| crystal | symmetry | functional | remark | energy of mixing from TiTe2 and HfTe2 in the P-3m1 structure [meV/atom] |
|---|---|---|---|---|
| trigonal Ti2HfTe6 | #162 | PET-OMat-S (machine-learned potential) | doubtful: it includes the strain energy of another functional's geometry | 9.491 |